First-principles data

| Compound | Symmetry | Functional | Bulk modulus B_0 [GPa] |
|---|---|---|---|
| BaNaMg2In2 | P-3m1, no. 164 | HSE06 | 27 |
| Sc6As3Te2Se | C2/m, no. 12 | PET-MAD-S 1.6 (machine-learned potential) | 75 |
| InAl2GaAsBi3 | Pm | PET-MAD-S 1.6 (machine-learned potential) | 46 |
| ordered CuAlSe1.5S0.5 | C2, no. 5 | SevenNet-0 (machine-learned potential) | 66 |
| CsRbSeF6 | P3m1 | PET-MAD-S 1.6 (machine-learned potential) | 27 |
| MgLaYAl | F-43m | HSE06 | 50 |
| CaGa2Te4 | Cccm | PBEsol | 30 |
| NbCoSi2 | P4/nmm, no. 129 | HSE06 | 196 |
| Rb2HCl | P4/mmm | r²SCAN | 15 |
| NaLi2AsBr6 | R-3, no. 148 | PBEsol | 15 |
| CaMg6La | P-6m2 | PET-OMat-S (machine-learned potential) | 32 |
| Cd6S3Se2Te | P31m | Stillinger-Weber (force field) | 55 |